Calculated properties

* P substituting for Co at the coincidence interface of Si-terminated CoSi2(111) with N-terminated WC-type TaN(0001), solute at an Co site, 1.6 Å from the interface plane, 0.86 nm² of interface per solute atom, matching 7:12 surface unit cells, rotated 10.9°, TaN at -2.2% and -2.2% strain: r2SCAN meta-GGA (remark: not checked against measurements; an idealized interface, with no sites tried inside the TaN; a lower structure may exist; the clean interface may be only metastable) energy change on moving the solute from a substitutional site in bulk CoSi₂ to the segregation site -0.51 eV
* Cl substituting for Si at the Σ3 (112)[11̄0] symmetric tilt boundary in fluorite CoSi₂, solute on the most highly compressed Si site, 1.04 nm² of boundary per solute atom: r2SCAN meta-GGA (remark: not checked against measurements) energy change on moving the solute from a substitutional site in bulk CoSi₂ to the segregation site -0.42 eV